formula, theory, remark, reaction energy for dissociation at 0 K [eV]
the gas-phase dissociation Te(OH)(OiPr)⁻ → Te(OiPr)⁻ + OH, ωB97M-V//ωB97X-D3(BJ), not checked against measurements, 2.05